[CCSD(T)//ωB97X-D3(BJ)] gaseous PdH2, name: palladium dihydride (remark: not checked against measurements; a species has a lower, rearranged form; spin-contaminated): vertical ionization energy = 8.97 eV
[transition-state theory on r2SCAN+rVV10] hydrogenated amorphous silicon nitride (a-SiN:H, 20 at.% H, Si44N62H26 supercell), one He atom, at the bottleneck found in one amorphous cell, encircled by 9 Si and 9 N atoms, centered 1.5 Å from the closest unperturbed network atom, He and H making the closest contact at 1.73 Å (remark: not checked against measurements; the glass is a bond-switching model; uncertain by an order of magnitude or more; a real film may be far more permeable): log10 of the permeability in mol/(m s Pa) (that cell's, dilute gas, 25 °C) = -21.6, log10 of the permeability in mol/(m s Pa) (that cell's, dilute gas, 200 °C) = -18.5, log10 of the permeability in mol/(m s Pa) (that cell's, dilute gas, 400 °C) = -17.0
[optB88-vdW//r2SCAN+rVV10] amorphous WO3 slab with a surface OH density of 4.1 per nm², modeling the native oxide on tungsten, reaction O-[C3H9Si]* + HfCl4 → O-HfCl3* + [C3H9Si]Cl at a full inhibitor layer of (dimethylamino)trimethylsilane (bound by SiMe3(NMe2) + H* → SiC3H9* + C2H7N; 2.7 per nm²), less one molecule per cell,, A = 1.46 nm² per cell (remark: not checked against measurements; one patch of a glass that a learned potential made): transition-state energy (relative to the separated reactants) = 0.76 eV, activation barrier (from the adsorbed state) = 1.97 eV, reaction energy (from the separated reactants to the adsorbed products) = -0.93 eV, reaction energy (from the separated reactants to the separated products) = -0.24 eV
[r2SCAN+rVV10] a-Al2O3 with a surface OH coverage of 7.2 per nm², reaction C3H7Cl2OSi* + H2 → C3H8Cl2OSi + H* at a full inhibitor layer of trichloro(propyl)silane (bound by Si(nPr)Cl3 + H* → SiC3H7Cl2* + HCl; 2.7 per nm²), A = 1.11 nm² per cell (remark: one patch of a glass that a learned potential made; the slab has a lower form): length of the new H-Al bond in the product = 1.62 Å
[r2SCAN+rVV10] Si(111) covered by 1 ML H (one per top Si atom), etch step (*Si)2SiH2 + H(g) → (*Si)SiH3 + *Si• (H• breaking the Si-Si back bond; once the site has reacted with 1 H2), surface area of 1.15 nm² per cell (remark: this method missed its lab check on barriers; no saddle was found; semilocal DFT tends to lower or remove radicals' barriers): activation barrier (from the start of the path) = 0.00 eV
[r2SCAN with HSE06 band edges] ferroelectric lithium tantalate, Sb at the Ta position (SbTa), at the chemical-potential limit giving the lowest formation energy, Δμ(Sb) = -3.04 eV, Δμ(Ta) = -8.51 eV (elemental references) (remark: not checked against measurements): formation energy with Fermi level at valence band top (charge +2) = -0.82 eV, formation energy with Fermi level at valence band top (charge 0) = 0.10 eV, formation energy with Fermi level at valence band top (charge -1) = 4.93 eV, formation energy with Fermi level at valence band top (charge -2) = 9.02 eV, formation energy with Fermi level in mid gap = 0.10 eV
[B2GP-PLYP-D3(BJ)//ωB97X-D3(BJ)] reaction NiFCl(g) + e⁻ → NiF(g) + Cl⁻(g) (remark: not checked against measurements): thermochemical threshold energy at 0 K = 0.21 eV
[optB88-vdW//rev-vdW-DF2] the reaction RhH(PF3)4(g) + 1/3 CH3CH2I(g) → Rh(s) + 4 PF3(g) + 1/6 I2(g) + 2/3 CH4(g) (remark: this method missed its lab check, putting depositions too far uphill): electronic reaction energy = 1.43 eV, reaction free energy with each gas at 1 bar (200 °C) = -1.33 eV, reaction free energy with each gas at 1 bar (300 °C) = -1.86 eV, reaction free energy with each gas at 1 bar (400 °C) = -2.37 eV